Calculated properties

MoI4/H2 thermal ALD process for Mo on Mo(110), doses: 10 Pa for 2 s then 100 Pa for 10 s, with 5 s purges
functional: a mean-field microkinetic model on optB88-vdW//rev-vdW-DF2 (worse than guessing on published processes)
remark: this model missed its lab check; no growth of Mo; that may be false, as this functional puts deposition too far uphill
net Mo deposition per ALD cycle at 100 °C: 0.00 atoms/nm²
net Mo deposition per ALD cycle at 200 °C: 0.0077 atoms/nm²